Calculated properties

Rh2NbIn (space group Fm-3m, cubic) / r2SCAN / permittivity at 633 nm (ε1): 14 / permittivity at 633 nm (ε2): 20
Nb4CTe5 (space group C2/m) / r2SCAN / permittivity at 633 nm (ε1): 7.8 / permittivity at 633 nm (ε2): 14